Calculated properties

* Ge dangling bond (backed by two Si and one Ge) with added H near the interface of SiO2 on relaxed Si0.5Ge0.5(001), in the Si₀.₅Ge₀.₅, 0.5 Å away from interface 2: DFT-HSE06 (remark: one site in one model; a lower structure may be missing; this method missed its lab check) binding energy (positive if bound) relative to interstitial H 8.6 Å into the Si0.5Ge0.5 (Fermi level at the VBM of Si0.5Ge0.5) 2.14 eV, binding energy (positive if bound) relative to interstitial H 8.6 Å into the Si0.5Ge0.5 (Fermi level at mid-gap of Si0.5Ge0.5) 2.09 eV, binding energy (positive if bound) relative to interstitial H 8.6 Å into the Si0.5Ge0.5 (Fermi level at the CBM of Si0.5Ge0.5) 1.16 eV